DFT results

Crystal	Symmetry	System	Theory	Remark	Result
IrO10Si4	P4/ncc	-	BEEF-vdW	-	volume per atom 14.7 Å^3/atom
CHfTi2	P63/mmc	-	PBEsol+DMFT	-	calculated energy gap 0.00 eV
D019 trititanium aluminide	-	under biaxial strain of +1% in the (11-20) plane	EAM (force field)	-	E_strain 2.350 meV atom⁻¹; mean in-plane stress (negative in compression) 2.167 GPa
Cr5Ru3	Cmmm	-	MACE-MPA-0 (machine-learned potential)	without LO-TO splitting	ω_max(Γ) 226 cm⁻¹
CaLaGa4	F-43m	-	LDA	-	density of states within about 0.2 eV of the Fermi energy 0.562 states/eV per atom
Ga5NiPdSr	Imm2	under +6.75% shear between [100] and [001]	PBEsol+DMFT	-	largest long-lived d-shell local moment in the paramagnetic state 0.019 μ_B; largest instantaneous d-shell magnetic moment 0.962 μ_B; QP mass enhancement 1.049
Al4AsBi6In3	R3m	lattice fixed to that of In3Al4AsSb6	r²SCAN	-	calculated energy gap 0.00 eV
AgCd2MgTe4	Ama2	lattice fixed to that of MgAgZn2Te4	PET-MAD-S 1.6 (machine-learned potential)	-	shear modulus (VRH average) 5.39 GPa; isotropic Young's modulus in the Voigt–Reuss–Hill (VRH) scheme 15.70 GPa; Poisson's ratio from the Hill-averaged bulk and shear moduli 0.457; vL (polycrystal) 3.382 km/s; vt (polycrystal) 0.953 km/s; elastic Debye temperature θD 103.7 K
Lu2O3 (lutetium oxide)	Cmcm	-3% (010) biaxial strain, out-of-plane dimension fixed	r²SCAN	-	50th-percentile optical transition energy 9.830 eV; E_strain 33.98 meV atom⁻¹; mean in-plane stress (negative in compression) -14.33 GPa
FeGe2Sc2Zn4	I4/mmm	ferromagnetic (110) planes stacked antiferromagnetically	r²SCAN	-	density of states within about 0.4 eV of the Fermi energy 0.389 states/eV per atom; maximum site-projected spin moment 2.337 μ_B
CoNb2Ru3	Cmmm	-	PET-OMat-S (machine-learned potential)	-	shear modulus (VRH average) 84.77 GPa; isotropic Young's modulus in the Voigt–Reuss–Hill (VRH) scheme 227.0 GPa; Poisson's ratio from the Hill-averaged bulk and shear moduli 0.339; vL (polycrystal) 5.811 km/s; vt (polycrystal) 2.869 km/s; elastic Debye temperature θD 391.2 K
Ga3Ni7	C2/m	-	MACE-MPA-0 (machine-learned potential)	-	minimum optical phonon frequency ω_min at the Γ point (imaginary modes negative) 90.49 cm⁻¹
CoCu5	Cmmm	P = 5 GPa	SevenNet-l3i5 (machine-learned potential)	-	volume per atom 11.4 Å^3/atom
BiSc5Se4	Immm	-	PBEsol	without LO-TO splitting	ω_max(Γ) 291 cm⁻¹
KBaSb	P-62m	-	N12	-	mh* (harmonic average over directions) 0.184 m0; shear modulus (VRH average) 11.94 GPa; isotropic Young's modulus in the Voigt–Reuss–Hill (VRH) scheme 30.14 GPa; elastic stiffness c11 34.82 GPa; elastic stiffness c12 14.56 GPa
Ge2Ni2Y	I4/mmm	-	MGGAC	-	calculated energy gap 0.00 eV